hybrid DFT (HSE06) predicts that C on B's site next to C on N's site in BN [F-43m] (charge +1, spin 1/2, about Cs symmetry) has a net spin magnetization summed over all B sites of 0.15 electrons, a net spin magnetization summed over all C sites of 0.31 electrons and a net spin magnetization summed over all N sites of 0.54 electrons.